Compound  Functional  Remark  Sample-to-sample standard deviation of the +2/0 charge-state transition level, between the ground-state sites of each charge [eV]
vacant O site in amorphous InGaZnO₄  DD-PBE0  a learned potential made the glass; not checked against measurements  0.07